Relaxed structures from a DFT study of a neutral S atom on Si's site in clean Si(111)-2×2 with adatoms

They can include metastable forms and reference structures, such as a clean host or a free molecule. Learned potentials proposed many of the starting structures, and made any amorphous part.

A slab (H12SSi122), relaxed in r2SCAN+rVV10 with the first 36 atoms held:
135
Lattice="13.3149 0 0 6.6575 11.5311 0 0 0 30" pbc="T T F"
H 4.438 0 6
H 11.096 0 6
H 1.11 1.922 6
H 7.767 1.922 6
H 4.438 3.844 6
H 11.096 3.844 6
H 7.767 5.766 6
H 14.425 5.766 6
H 4.438 7.687 6
H 11.096 7.687 6
H 7.767 9.609 6
H 14.425 9.609 6
Si 4.438 0 7.49
Si 11.096 0 7.49
Si 1.11 1.922 7.49
Si 7.767 1.922 7.49
Si 4.438 3.844 7.49
Si 11.096 3.844 7.49
Si 7.767 5.766 7.49
Si 14.425 5.766 7.49
Si 4.438 7.687 7.49
Si 11.096 7.687 7.49
Si 7.767 9.609 7.49
Si 14.425 9.609 7.49
Si 0 0 8.275
Si 6.657 0 8.275
Si 3.329 1.922 8.275
Si 9.986 1.922 8.275
Si 6.658 3.844 8.275
Si 13.315 3.844 8.275
Si 3.329 5.766 8.275
Si 9.986 5.766 8.275
Si 6.657 7.687 8.275
Si 13.315 7.687 8.275
Si 9.986 9.609 8.275
Si 16.644 9.609 8.275
Si 0.006 0.006 10.622
Si 3.312 1.922 10.618
Si 9.986 1.922 10.634
Si 13.32 3.838 10.622
Si 6.66 3.851 10.621
Si 3.328 5.766 10.636
Si 9.978 5.767 10.622
Si 6.665 7.674 10.618
Si 13.323 7.702 10.618
Si 9.986 9.61 10.636
Si 16.636 9.607 10.622
Si 13.317 11.524 10.622
Si 5.537 1.922 11.349
Si 12.211 5.775 11.349
Si 2.219 0 11.432
Si 12.209 1.922 11.424
Si 2.218 3.844 11.431
Si 8.875 3.846 11.424
Si 5.548 5.765 11.429
Si 8.877 7.687 11.429
Si 15.534 7.688 11.432
Si 5.553 9.601 11.351
Si 12.206 9.61 11.431
Si 15.532 11.528 11.424
Si 5.53 1.922 13.674
Si 12.214 5.781 13.674
Si 5.556 9.596 13.676
Si 2.217 0.006 13.798
Si 12.214 1.922 13.784
Si 2.215 3.839 13.797
Si 8.873 3.85 13.785
Si 5.554 5.765 13.794
Si 8.874 7.682 13.795
Si 15.53 7.692 13.798
Si 12.212 9.61 13.797
Si 15.529 11.524 13.784
Si 4.458 0.029 14.543
Si 7.709 1.921 14.497
Si 4.456 3.815 14.539
Si 11.126 3.894 14.497
Si 14.389 5.764 14.543
Si 4.454 7.716 14.538
Si 11.112 7.658 14.539
Si 7.734 9.61 14.538
Si 17.78 11.484 14.5
Si 14.423 1.922 14.614
Si 7.768 5.765 14.608
Si 14.425 9.61 14.614
Si 7.677 1.919 16.836
Si 11.143 3.92 16.835
Si 17.797 11.455 16.839
Si 4.491 0.069 16.906
Si 4.483 3.775 16.9
Si 14.339 5.755 16.906
Si 11.133 7.614 16.9
Si 17.789 7.762 16.898
Si 7.685 9.616 16.898
Si 1.11 1.922 16.99
Si 7.765 5.769 16.984
Si 14.424 9.609 16.99
Si 9.984 1.926 17.118
Si 3.328 5.765 17.321
Si 9.987 9.61 17.321
Si 6.683 0.001 17.82
Si 13.304 0.015 17.806
Si 3.324 1.921 17.81
Si 6.681 3.843 17.8
Si 13.301 3.822 17.82
Si 9.976 5.745 17.8
Si 6.659 7.684 17.806
Si 13.318 7.691 17.81
Si 16.636 9.626 17.806
Si 9.982 1.929 19.345
Si 16.626 5.775 19.599
Si 9.986 9.629 19.599
Si 6.621 0.142 20.24
Si 3.467 1.93 20.212
Si 6.58 3.721 20.222
Si 13.209 3.946 20.24
Si 10.131 5.771 20.222
Si 13.239 7.572 20.212
Si 6.584 7.814 20.208
Si 16.793 9.635 20.218
Si 19.875 11.415 20.218
Si 8.973 3.676 20.521
Si 9.03 0.223 20.611
Si 11.934 1.9 20.611
Si 15.571 3.942 20.732
Si 5.43 5.77 20.726
Si 15.586 7.612 20.727
Si 8.931 7.791 20.726
Si 12.101 9.626 20.732
Si 8.915 11.448 20.727
Si 5.542 1.927 21.333
Si 12.204 5.773 21.333
Si 5.549 9.606 21.33
Si 16.637 5.773 22.003
Si 9.983 9.619 22.003
S 10.064 1.788 22.135

A slab (H12SSi122), relaxed in r2SCAN+rVV10 with the first 36 atoms held:
135
Lattice="13.3149 0 0 6.6575 11.5311 0 0 0 30" pbc="T T F"
H 4.438 0 6
H 11.096 0 6
H 1.11 1.922 6
H 7.767 1.922 6
H 4.438 3.844 6
H 11.096 3.844 6
H 7.767 5.766 6
H 14.425 5.766 6
H 4.438 7.687 6
H 11.096 7.687 6
H 7.767 9.609 6
H 14.425 9.609 6
Si 4.438 0 7.49
Si 11.096 0 7.49
Si 1.11 1.922 7.49
Si 7.767 1.922 7.49
Si 4.438 3.844 7.49
Si 11.096 3.844 7.49
Si 7.767 5.766 7.49
Si 14.425 5.766 7.49
Si 4.438 7.687 7.49
Si 11.096 7.687 7.49
Si 7.767 9.609 7.49
Si 14.425 9.609 7.49
Si 0 0 8.275
Si 6.657 0 8.275
Si 3.329 1.922 8.275
Si 9.986 1.922 8.275
Si 6.658 3.844 8.275
Si 13.315 3.844 8.275
Si 3.329 5.766 8.275
Si 9.986 5.766 8.275
Si 6.657 7.687 8.275
Si 13.315 7.687 8.275
Si 9.986 9.609 8.275
Si 16.644 9.609 8.275
Si 0.005 0.01 10.624
Si 3.329 1.923 10.624
Si 9.988 1.918 10.633
Si 6.667 3.848 10.619
Si 13.314 3.833 10.62
Si 9.977 5.759 10.619
Si 16.64 5.766 10.629
Si 6.654 7.693 10.625
Si 13.314 7.688 10.624
Si 9.988 9.613 10.629
Si 16.632 9.61 10.624
Si 13.325 11.527 10.62
Si 2.223 0.005 11.424
Si 8.878 -0.001 11.433
Si 5.559 1.922 11.375
Si 12.206 1.92 11.432
Si 8.88 3.838 11.428
Si 15.528 3.842 11.413
Si 5.549 5.765 11.403
Si 12.2 5.756 11.375
Si 8.877 7.686 11.403
Si 15.528 7.686 11.424
Si 12.209 9.613 11.413
Si 18.853 9.626 11.385
Si 5.572 1.923 13.712
Si 12.192 5.745 13.712
Si 18.843 9.643 13.726
Si 2.226 0.012 13.787
Si 12.211 1.921 13.798
Si 8.879 3.839 13.793
Si 15.521 3.838 13.768
Si 5.553 5.764 13.753
Si 8.876 7.682 13.753
Si 15.52 7.687 13.787
Si 12.217 9.618 13.768
Si 15.533 11.526 13.798
Si 4.468 0.032 14.535
Si 4.443 3.818 14.494
Si 14.382 5.756 14.535
Si 4.454 7.708 14.495
Si 11.115 7.67 14.494
Si 7.741 9.606 14.495
Si 11.089 0.012 14.606
Si 1.114 1.925 14.603
Si 7.761 1.917 14.575
Si 11.104 3.847 14.575
Si 7.765 5.769 14.558
Si 14.419 9.607 14.603
Si 4.449 3.777 16.838
Si 11.148 7.645 16.838
Si 4.486 7.74 16.834
Si 7.698 9.594 16.834
Si 4.503 0.072 16.895
Si 7.736 1.911 16.942
Si 11.121 3.865 16.942
Si 14.33 5.745 16.895
Si 7.759 5.78 16.915
Si 1.121 1.922 16.975
Si 14.419 9.6 16.975
Si 17.759 11.521 16.986
Si 16.633 5.768 17.284
Si 9.989 9.619 17.284
Si 9.967 1.954 17.691
Si 6.637 3.863 17.686
Si 9.98 5.793 17.686
Si 16.644 9.575 17.73
Si 6.687 11.514 17.73
Si 3.336 1.923 17.794
Si 13.313 3.813 17.836
Si 6.661 7.682 17.755
Si 13.31 7.682 17.794
Si 13.343 11.518 17.836
Si 16.591 5.727 19.559
Si 10.046 9.635 19.559
Si 9.844 2.168 20.035
Si 6.506 3.833 20.038
Si 10.071 5.891 20.038
Si 16.77 9.507 20.084
Si 6.683 11.371 20.084
Si 3.544 1.952 20.199
Si 13.181 7.516 20.199
Si 6.562 7.853 20.151
Si 6.648 0.103 20.254
Si 13.231 3.903 20.254
S 8.713 4.128 20.643
Si 2.279 3.921 20.719
Si 5.389 5.826 20.67
Si 15.541 7.54 20.676
Si 8.904 7.855 20.67
Si 12.109 9.596 20.719
Si 9.001 11.451 20.677
Si 12.186 1.789 20.768
Si 15.659 11.482 20.768
Si 18.841 9.647 21.233
Si 5.662 1.998 21.29
Si 12.082 5.705 21.29
Si 16.637 5.771 21.971
Si 9.985 9.618 21.971
Si 10.329 1.327 22.141

A slab (H12SSi122), relaxed in r2SCAN+rVV10 with the first 36 atoms held:
135
Lattice="13.3149 0 0 6.6575 11.5311 0 0 0 30" pbc="T T F"
H 4.438 0 6
H 11.096 0 6
H 1.11 1.922 6
H 7.767 1.922 6
H 4.438 3.844 6
H 11.096 3.844 6
H 7.767 5.766 6
H 14.425 5.766 6
H 4.438 7.687 6
H 11.096 7.687 6
H 7.767 9.609 6
H 14.425 9.609 6
Si 4.438 0 7.49
Si 11.096 0 7.49
Si 1.11 1.922 7.49
Si 7.767 1.922 7.49
Si 4.438 3.844 7.49
Si 11.096 3.844 7.49
Si 7.767 5.766 7.49
Si 14.425 5.766 7.49
Si 4.438 7.687 7.49
Si 11.096 7.687 7.49
Si 7.767 9.609 7.49
Si 14.425 9.609 7.49
Si 0 0 8.275
Si 6.657 0 8.275
Si 3.329 1.922 8.275
Si 9.986 1.922 8.275
Si 6.658 3.844 8.275
Si 13.315 3.844 8.275
Si 3.329 5.766 8.275
Si 9.986 5.766 8.275
Si 6.657 7.687 8.275
Si 13.315 7.687 8.275
Si 9.986 9.609 8.275
Si 16.644 9.609 8.275
Si 13.316 0.008 10.621
Si 3.317 1.923 10.62
Si 9.987 1.922 10.634
Si 13.316 3.838 10.621
Si 6.663 3.854 10.62
Si 9.979 5.768 10.621
Si 16.643 5.767 10.634
Si 6.662 7.683 10.621
Si 13.32 7.693 10.621
Si 9.985 9.608 10.634
Si 16.636 9.608 10.621
Si 13.32 11.523 10.62
Si 2.215 0 11.421
Si 5.547 1.923 11.351
Si 12.207 1.922 11.429
Si 8.878 3.847 11.421
Si 15.53 3.844 11.423
Si 5.55 5.769 11.423
Si 12.205 5.767 11.367
Si 8.875 7.686 11.429
Si 15.533 7.689 11.428
Si 5.547 9.61 11.367
Si 12.207 9.607 11.422
Si 15.535 11.528 11.422
Si 5.548 1.923 13.678
Si 12.205 5.766 13.699
Si 5.548 9.61 13.699
Si 2.209 0.002 13.782
Si 12.211 1.922 13.794
Si 15.524 3.842 13.784
Si 8.88 3.853 13.782
Si 5.555 5.773 13.784
Si 8.873 7.682 13.794
Si 15.531 7.692 13.792
Si 12.213 9.602 13.783
Si 15.537 11.521 13.783
Si 4.452 0.025 14.5
Si 7.738 1.923 14.5
Si 4.452 3.82 14.503
Si 11.114 3.872 14.539
Si 14.39 5.768 14.54
Si 11.111 7.657 14.541
Si 17.768 7.719 14.54
Si 7.733 9.608 14.539
Si 17.772 11.503 14.541
Si 1.112 1.921 14.604
Si 7.766 5.763 14.604
Si 14.424 9.61 14.603
Si 4.465 0.041 16.845
Si 7.718 1.919 16.845
Si 4.465 3.798 16.849
Si 11.139 3.906 16.895
Si 14.349 5.767 16.895
Si 11.133 7.616 16.897
Si 17.79 7.754 16.895
Si 7.691 9.603 16.895
Si 17.796 11.463 16.897
Si 14.409 1.919 16.981
Si 7.777 5.777 16.981
Si 14.435 9.59 16.98
Si 10 1.919 17.334
Si 16.639 5.773 17.334
Si 9.982 9.596 17.334
Si 6.657 0.002 17.713
Si 3.336 1.919 17.72
Si 6.656 3.836 17.72
Si 0.01 0 17.812
Si 13.324 3.838 17.808
Si 9.981 5.757 17.812
Si 6.658 7.676 17.808
Si 13.316 7.693 17.813
Si 16.639 9.611 17.813
Si 10.003 1.91 19.615
Si 3.328 5.766 19.616
Si 9.987 9.588 19.615
Si 6.645 0.021 20.095
Si 3.37 1.917 20.101
Si 6.641 3.805 20.101
Si 13.272 3.934 20.206
Si 10.105 5.75 20.212
Si 13.258 7.584 20.213
Si 6.601 7.77 20.206
Si 16.761 9.606 20.213
Si 6.611 11.42 20.212
Si 12.09 1.911 20.737
Si 15.6 7.573 20.738
Si 8.944 7.782 20.737
Si 8.959 0.127 20.773
S 5.554 1.911 20.832
Si 8.956 3.697 20.77
Si 2.309 3.972 20.774
Si 5.392 5.752 20.773
Si 12.054 9.601 20.773
Si 8.963 11.389 20.77
Si 12.213 5.753 21.298
Si 5.555 9.596 21.298
Si 10 1.916 22.149
Si 9.984 9.594 22.149
Si 16.642 5.767 22.161

A slab (H12SSi122, net moment 2 μB), relaxed in r2SCAN+rVV10 with the first 36 atoms held:
135
Lattice="13.3149 0 0 6.6575 11.5311 0 0 0 30" pbc="T T F"
H 4.438 0 6
H 11.096 0 6
H 1.11 1.922 6
H 7.767 1.922 6
H 4.438 3.844 6
H 11.096 3.844 6
H 7.767 5.766 6
H 14.425 5.766 6
H 4.438 7.687 6
H 11.096 7.687 6
H 7.767 9.609 6
H 14.425 9.609 6
Si 4.438 0 7.49
Si 11.096 0 7.49
Si 1.11 1.922 7.49
Si 7.767 1.922 7.49
Si 4.438 3.844 7.49
Si 11.096 3.844 7.49
Si 7.767 5.766 7.49
Si 14.425 5.766 7.49
Si 4.438 7.687 7.49
Si 11.096 7.687 7.49
Si 7.767 9.609 7.49
Si 14.425 9.609 7.49
Si 0 0 8.275
Si 6.657 0 8.275
Si 3.329 1.922 8.275
Si 9.986 1.922 8.275
Si 6.658 3.844 8.275
Si 13.315 3.844 8.275
Si 3.329 5.766 8.275
Si 9.986 5.766 8.275
Si 6.657 7.687 8.275
Si 13.315 7.687 8.275
Si 9.986 9.609 8.275
Si 16.644 9.609 8.275
Si 13.317 0.008 10.621
Si 3.318 1.922 10.62
Si 9.987 1.922 10.634
Si 13.317 3.837 10.621
Si 6.663 3.853 10.62
Si 9.979 5.768 10.621
Si 16.643 5.767 10.634
Si 6.663 7.682 10.621
Si 13.32 7.693 10.621
Si 9.986 9.608 10.634
Si 16.636 9.608 10.621
Si 13.32 11.522 10.62
Si 2.216 0 11.423
Si 5.548 1.922 11.353
Si 12.207 1.922 11.429
Si 8.878 3.847 11.423
Si 15.53 3.844 11.423
Si 5.55 5.769 11.423
Si 12.205 5.766 11.364
Si 8.876 7.686 11.429
Si 15.533 7.689 11.429
Si 5.548 9.609 11.364
Si 12.207 9.607 11.423
Si 15.536 11.528 11.423
Si 5.548 1.922 13.679
Si 12.205 5.766 13.695
Si 5.548 9.61 13.695
Si 2.209 0.002 13.784
Si 12.211 1.922 13.793
Si 15.524 3.842 13.784
Si 8.88 3.853 13.784
Si 5.555 5.773 13.784
Si 8.874 7.682 13.793
Si 15.531 7.693 13.794
Si 12.212 9.602 13.784
Si 15.537 11.522 13.784
Si 4.453 0.025 14.504
Si 7.738 1.922 14.504
Si 4.453 3.819 14.503
Si 11.115 3.874 14.538
Si 14.389 5.768 14.538
Si 11.112 7.655 14.538
Si 17.769 7.719 14.538
Si 7.731 9.607 14.538
Si 17.773 11.501 14.538
Si 1.111 1.922 14.605
Si 7.766 5.764 14.605
Si 14.423 9.611 14.605
Si 4.463 0.044 16.85
Si 7.717 1.923 16.849
Si 4.463 3.802 16.849
Si 11.137 3.91 16.894
Si 14.345 5.77 16.894
Si 11.13 7.619 16.894
Si 17.789 7.758 16.893
Si 7.688 9.608 16.893
Si 17.794 11.467 16.893
Si 14.406 1.923 16.982
Si 7.776 5.782 16.981
Si 14.433 9.594 16.982
Si 9.998 1.923 17.333
Si 16.636 5.778 17.331
Si 9.979 9.6 17.332
Si 6.655 0.004 17.722
Si 3.332 1.923 17.722
Si 6.655 3.841 17.722
Si 0.006 0.003 17.811
Si 13.321 3.842 17.812
Si 9.98 5.761 17.812
Si 6.656 7.681 17.811
Si 13.312 7.695 17.812
Si 16.638 9.616 17.811
Si 9.998 1.924 19.61
Si 16.636 5.778 19.609
Si 9.979 9.6 19.61
Si 6.641 0.031 20.106
Si 3.363 1.923 20.105
Si 6.641 3.814 20.105
Si 13.26 3.945 20.213
Si 10.098 5.761 20.212
Si 13.251 7.593 20.213
Si 6.596 7.784 20.212
Si 16.755 9.618 20.212
Si 6.604 11.434 20.212
Si 12.076 1.923 20.749
Si 15.595 7.581 20.741
Si 8.939 7.798 20.746
Si 8.956 0.145 20.776
S 5.548 1.922 20.835
Si 8.957 3.702 20.774
Si 2.3 3.984 20.771
Si 5.386 5.765 20.771
Si 12.042 9.612 20.774
Si 8.958 11.392 20.772
Si 12.204 5.766 21.304
Si 18.862 9.611 21.3
Si 16.637 5.778 22.146
Si 9.995 1.924 22.16
Si 9.98 9.601 22.154

A slab (H12SSi122), relaxed in r2SCAN+rVV10 with the first 36 atoms held:
135
Lattice="13.3149 0 0 6.6575 11.5311 0 0 0 30" pbc="T T F"
H 4.438 0 6
H 11.096 0 6
H 1.11 1.922 6
H 7.767 1.922 6
H 4.438 3.844 6
H 11.096 3.844 6
H 7.767 5.766 6
H 14.425 5.766 6
H 4.438 7.687 6
H 11.096 7.687 6
H 7.767 9.609 6
H 14.425 9.609 6
Si 4.438 0 7.49
Si 11.096 0 7.49
Si 1.11 1.922 7.49
Si 7.767 1.922 7.49
Si 4.438 3.844 7.49
Si 11.096 3.844 7.49
Si 7.767 5.766 7.49
Si 14.425 5.766 7.49
Si 4.438 7.687 7.49
Si 11.096 7.687 7.49
Si 7.767 9.609 7.49
Si 14.425 9.609 7.49
Si 0 0 8.275
Si 6.657 0 8.275
Si 3.329 1.922 8.275
Si 9.986 1.922 8.275
Si 6.658 3.844 8.275
Si 13.315 3.844 8.275
Si 3.329 5.766 8.275
Si 9.986 5.766 8.275
Si 6.657 7.687 8.275
Si 13.315 7.687 8.275
Si 9.986 9.609 8.275
Si 16.644 9.609 8.275
Si 0.005 0.007 10.621
Si 3.319 1.922 10.621
Si 9.986 1.922 10.632
Si 13.32 3.838 10.621
Si 6.66 3.852 10.621
Si 3.329 5.766 10.633
Si 9.978 5.768 10.621
Si 6.662 7.68 10.621
Si 13.319 7.696 10.621
Si 9.986 9.609 10.633
Si 16.635 9.608 10.621
Si 13.317 11.523 10.621
Si 2.22 0.001 11.427
Si 5.547 1.922 11.362
Si 12.208 1.922 11.42
Si 2.22 3.843 11.427
Si 8.875 3.846 11.42
Si 5.548 5.767 11.427
Si 12.206 5.767 11.362
Si 8.876 7.688 11.427
Si 15.533 7.687 11.427
Si 5.548 9.609 11.362
Si 12.205 9.609 11.427
Si 15.533 11.529 11.42
Si 5.547 1.922 13.693
Si 12.206 5.767 13.692
Si 5.548 9.609 13.693
Si 2.218 0.006 13.789
Si 12.216 1.922 13.78
Si 2.218 3.838 13.79
Si 8.871 3.853 13.78
Si 5.553 5.768 13.79
Si 8.872 7.684 13.79
Si 15.53 7.691 13.789
Si 12.211 9.608 13.79
Si 15.529 11.522 13.78
Si 4.457 0.028 14.536
Si 7.737 1.922 14.517
Si 4.457 3.816 14.536
Si 11.111 3.87 14.517
Si 14.391 5.763 14.536
Si 11.11 7.657 14.535
Si 17.767 7.718 14.535
Si 7.734 9.612 14.535
Si 17.768 11.505 14.517
Si 1.112 1.922 14.603
Si 7.766 5.767 14.603
Si 14.423 9.607 14.603
Si 4.483 0.07 16.893
Si 7.684 1.922 16.866
Si 4.483 3.775 16.893
Si 11.137 3.916 16.866
Si 14.342 5.762 16.893
Si 11.133 7.614 16.893
Si 17.791 7.762 16.893
Si 7.684 9.614 16.893
Si 17.794 11.46 16.866
Si 1.114 1.922 16.974
Si 7.765 5.769 16.975
Si 14.422 9.606 16.974
Si 9.986 1.923 17.267
Si 3.329 5.766 17.311
Si 9.986 9.61 17.311
Si 13.315 0.018 17.798
Si 3.323 1.922 17.802
Si 13.315 3.827 17.798
Si 6.672 3.853 17.799
Si 9.971 5.757 17.799
Si 6.66 7.683 17.801
Si 13.317 7.692 17.802
Si 16.628 9.618 17.798
Si 13.33 11.523 17.798
S 9.985 1.924 19.477
Si 3.328 5.766 19.585
Si 9.984 9.61 19.585
Si 6.636 0.147 20.195
Si 3.472 1.923 20.203
Si 6.636 3.696 20.195
Si 13.197 3.935 20.195
Si 10.124 5.71 20.195
Si 13.242 7.563 20.202
Si 6.585 7.812 20.202
Si 16.782 9.666 20.195
Si 19.853 11.44 20.195
Si 15.565 3.933 20.706
Si 5.455 5.748 20.705
Si 15.595 7.617 20.706
Si 8.938 7.759 20.706
Si 12.111 9.627 20.706
Si 8.907 11.443 20.706
Si 9.016 0.241 20.84
Si 11.926 1.922 20.839
Si 9.015 3.603 20.839
Si 5.558 1.922 21.299
Si 12.2 5.756 21.299
Si 18.857 9.618 21.299
Si 16.643 5.767 21.991
Si 9.985 9.61 21.991
Si 9.985 1.923 22.481

A slab (H12SSi122), relaxed in r2SCAN+rVV10 with the first 36 atoms held:
135
Lattice="13.3149 0 0 6.6575 11.5311 0 0 0 30" pbc="T T F"
H 4.438 0 6
H 11.096 0 6
H 1.11 1.922 6
H 7.767 1.922 6
H 4.438 3.844 6
H 11.096 3.844 6
H 7.767 5.766 6
H 14.425 5.766 6
H 4.438 7.687 6
H 11.096 7.687 6
H 7.767 9.609 6
H 14.425 9.609 6
Si 4.438 0 7.49
Si 11.096 0 7.49
Si 1.11 1.922 7.49
Si 7.767 1.922 7.49
Si 4.438 3.844 7.49
Si 11.096 3.844 7.49
Si 7.767 5.766 7.49
Si 14.425 5.766 7.49
Si 4.438 7.687 7.49
Si 11.096 7.687 7.49
Si 7.767 9.609 7.49
Si 14.425 9.609 7.49
Si 0 0 8.275
Si 6.657 0 8.275
Si 3.329 1.922 8.275
Si 9.986 1.922 8.275
Si 6.658 3.844 8.275
Si 13.315 3.844 8.275
Si 3.329 5.766 8.275
Si 9.986 5.766 8.275
Si 6.657 7.687 8.275
Si 13.315 7.687 8.275
Si 9.986 9.609 8.275
Si 16.644 9.609 8.275
Si 0.005 0.006 10.621
Si 3.324 1.921 10.624
Si 9.985 1.92 10.633
Si 13.318 3.835 10.62
Si 6.659 3.851 10.621
Si 3.328 5.766 10.633
Si 9.977 5.765 10.62
Si 6.658 7.683 10.624
Si 13.322 7.7 10.616
Si 9.986 9.609 10.633
Si 16.634 9.609 10.622
Si 13.318 11.523 10.622
Si 12.209 5.772 11.347
Si 2.219 0.001 11.426
Si 5.553 1.921 11.372
Si 12.206 1.918 11.421
Si 2.218 3.842 11.421
Si 8.872 3.842 11.421
Si 5.548 5.766 11.426
Si 8.875 7.686 11.421
Si 15.533 7.688 11.427
Si 12.206 9.609 11.427
Si 18.859 9.614 11.372
Si 15.532 11.528 11.426
Si 5.559 1.919 13.706
Si 12.215 5.782 13.67
Si 18.854 9.617 13.707
Si 2.219 0.006 13.788
Si 12.212 1.92 13.782
Si 2.214 3.836 13.782
Si 8.871 3.849 13.782
Si 5.552 5.769 13.788
Si 8.872 7.68 13.782
Si 15.53 7.692 13.79
Si 12.212 9.608 13.79
Si 15.525 11.516 13.789
Si 4.457 0.025 14.538
Si 7.752 1.915 14.549
Si 4.453 3.814 14.523
Si 11.122 3.889 14.477
Si 14.392 5.763 14.53
Si 11.109 7.658 14.53
Si 17.766 7.716 14.538
Si 7.734 9.607 14.523
Si 17.755 11.515 14.55
Si 1.109 1.921 14.601
Si 7.766 5.765 14.601
Si 14.42 9.602 14.616
Si 11.137 3.917 16.814
Si 4.49 0.057 16.893
Si 7.678 1.893 16.916
Si 4.464 3.765 16.874
Si 14.338 5.758 16.888
Si 11.132 7.609 16.888
Si 17.776 7.761 16.893
Si 7.686 9.593 16.875
Si 17.772 11.44 16.917
Si 1.113 1.92 16.973
Si 7.762 5.768 16.973
Si 14.418 9.599 16.987
Si 9.985 1.921 17.279
Si 16.639 5.761 17.302
Si 9.985 9.603 17.302
Si 3.324 1.906 17.797
Si 6.652 3.847 17.763
Si 13.308 3.824 17.794
Si 9.972 5.75 17.793
Si 6.646 7.676 17.797
Si 13.311 7.682 17.81
Si 16.613 9.596 17.846
Si 6.662 11.529 17.764
Si 13.317 11.498 17.845
S 10.321 2.507 19.372
Si 3.323 5.71 19.576
Si 9.933 9.58 19.576
Si 6.558 3.672 20.144
Si 19.869 11.361 20.144
Si 6.628 0.046 20.248
Si 3.483 1.892 20.198
Si 13.275 3.98 20.213
Si 10.122 5.801 20.212
Si 13.229 7.545 20.218
Si 6.552 7.806 20.198
Si 16.697 9.609 20.249
Si 12.114 1.917 20.729
Si 8.915 3.765 20.729
Si 2.296 3.903 20.721
Si 5.44 5.738 20.694
Si 15.595 7.544 20.701
Si 8.887 7.784 20.72
Si 12.047 9.591 20.702
Si 8.904 11.427 20.694
Si 5.566 1.874 21.3
Si 12.196 5.751 21.336
Si 18.811 9.602 21.302
Si 9.809 1.621 21.472
Si 15.285 11.102 21.472
Si 3.341 5.739 21.982
Si 9.955 9.608 21.982

A slab (H12SSi122), relaxed in r2SCAN+rVV10 with the first 36 atoms held:
135
Lattice="13.3149 0 0 6.6575 11.5311 0 0 0 30" pbc="T T F"
H 4.438 0 6
H 11.096 0 6
H 1.11 1.922 6
H 7.767 1.922 6
H 4.438 3.844 6
H 11.096 3.844 6
H 7.767 5.766 6
H 14.425 5.766 6
H 4.438 7.687 6
H 11.096 7.687 6
H 7.767 9.609 6
H 14.425 9.609 6
Si 4.438 0 7.49
Si 11.096 0 7.49
Si 1.11 1.922 7.49
Si 7.767 1.922 7.49
Si 4.438 3.844 7.49
Si 11.096 3.844 7.49
Si 7.767 5.766 7.49
Si 14.425 5.766 7.49
Si 4.438 7.687 7.49
Si 11.096 7.687 7.49
Si 7.767 9.609 7.49
Si 14.425 9.609 7.49
Si 0 0 8.275
Si 6.657 0 8.275
Si 3.329 1.922 8.275
Si 9.986 1.922 8.275
Si 6.658 3.844 8.275
Si 13.315 3.844 8.275
Si 3.329 5.766 8.275
Si 9.986 5.766 8.275
Si 6.657 7.687 8.275
Si 13.315 7.687 8.275
Si 9.986 9.609 8.275
Si 16.644 9.609 8.275
Si 0.002 0.005 10.621
Si 3.315 1.921 10.622
Si 9.989 1.924 10.633
Si 13.323 3.838 10.624
Si 6.659 3.854 10.621
Si 3.327 5.763 10.633
Si 9.983 5.769 10.622
Si 6.659 7.678 10.619
Si 13.321 7.698 10.622
Si 9.983 9.611 10.634
Si 16.639 9.602 10.617
Si 13.317 11.529 10.622
Si 2.213 0 11.43
Si 5.54 1.928 11.365
Si 12.21 1.922 11.425
Si 2.222 3.842 11.436
Si 8.876 3.85 11.417
Si 5.545 5.766 11.427
Si 12.213 5.768 11.368
Si 8.87 7.686 11.421
Si 15.534 7.685 11.427
Si 5.549 9.605 11.365
Si 12.205 9.614 11.421
Si 15.539 11.523 11.406
Si 5.536 1.933 13.697
Si 12.224 5.772 13.701
Si 5.55 9.597 13.697
Si 2.203 0.004 13.794
Si 12.218 1.922 13.787
Si 2.22 3.839 13.804
Si 8.876 3.858 13.775
Si 5.546 5.77 13.79
Si 8.863 7.686 13.781
Si 15.534 7.69 13.79
Si 12.209 9.62 13.781
Si 15.545 11.508 13.759
Si 4.442 0.037 14.527
Si 7.746 1.907 14.462
Si 11.116 3.877 14.512
Si 11.104 7.667 14.503
Si 17.779 11.497 14.52
Si 1.111 1.924 14.622
Si 4.458 3.829 14.567
Si 7.757 5.768 14.6
Si 14.41 5.767 14.562
Si 17.765 7.713 14.553
Si 7.728 9.606 14.553
Si 14.424 9.608 14.59
Si 7.713 1.856 16.797
Si 11.122 7.634 16.844
Si 4.448 0.083 16.88
Si 4.452 3.807 16.939
Si 11.133 3.918 16.861
Si 14.366 5.767 16.922
Si 17.785 7.752 16.911
Si 7.671 9.592 16.918
Si 17.808 11.447 16.875
Si 14.416 1.929 17
Si 7.761 5.804 16.977
Si 14.424 9.601 16.957
Si 9.998 1.911 17.243
Si 9.975 9.613 17.308
Si 16.644 5.798 17.486
Si 6.725 3.793 17.632
Si 13.297 11.509 17.742
Si 0.006 0.007 17.827
Si 3.311 1.941 17.832
Si 13.303 3.847 17.801
Si 9.976 5.778 17.753
Si 13.286 7.699 17.753
Si 16.63 9.617 17.803
Si 6.629 7.682 17.881
Si 10.102 1.85 19.512
Si 9.893 9.669 19.582
Si 3.47 5.794 19.772
S 6.885 3.625 19.884
Si 6.564 0.141 20.121
Si 10.08 5.838 20.141
Si 13.135 7.624 20.125
Si 3.462 2.035 20.231
Si 13.22 4.017 20.189
Si 16.752 9.608 20.21
Si 19.907 11.438 20.244
Si 6.463 7.764 20.297
Si 9.039 3.701 20.537
Si 8.905 0.096 20.646
Si 12.112 1.954 20.7
Si 15.44 7.657 20.706
Si 8.837 7.829 20.704
Si 12.03 9.654 20.667
Si 8.946 11.495 20.743
Si 15.538 4.04 20.772
Si 5.669 2.061 21.199
Si 5.354 5.75 21.239
Si 12.147 5.81 21.28
Si 18.829 9.643 21.337
Si 9.908 1.91 21.928
Si 9.98 9.614 21.99
Si 16.35 5.992 22.106
